| compound | space group | system | method | result |
|---|---|---|---|---|
| tetragonal HfNi2Si2 | I4/mmm | (100) slab, 3.7 Å thick film | WC | DOS within ~0.2 eV of E_F 0.612 states/eV per atom |
| tetragonal LaPd2Ge2 | I4/mmm | (100) slab, 8.8 Å thick film | WC | DOS within ~0.2 eV of E_F 0.643 states/eV per atom |
| orthorhombic TaMo2 | Cmcm | - | DFT (PBEsol) | DOS within ~0.2 eV of E_F 0.452 states/eV per atom; G_VRH 113.6 GPa; Hill-averaged Young's modulus 297.4 GPa |
| tetragonal TiVO4 | P-42_1m | (100) slab, 4.6 Å thick film | PW91 | DOS within ~0.2 eV of E_F 0.334 states/eV per atom; spin polarization near E_F 99.13 %; largest local magnetic moment (spin contribution) 0.879 Bohr magnetons |